NiAl (space group Pm-3m), under a constant hydrostatic pressure of 8 GPa, in shear on (110) along [001], other stresses relaxed, stress and strain counted from the hydrostatic state by r2SCAN meta-GGA => length of the most stretched Ni–Al bond at 0% shear strain 2.443 angstrom, length of the most stretched Ni–Al bond at 1.4% shear strain 2.460 angstrom, length of the most stretched Ni–Al bond at 3.5% shear strain 2.487 angstrom, length of the most stretched Ni–Al bond at 7% shear strain 2.535 angstrom, length of the most stretched Ni–Al bond at 10.5% shear strain 2.588 angstrom, length of the most stretched Ni–Al bond at 14% shear strain 2.644 angstrom